Formula	Space group	Theory	Theoretical band gap E_g [eV]
K2BaZn2S4	No. 12	HSE	3.11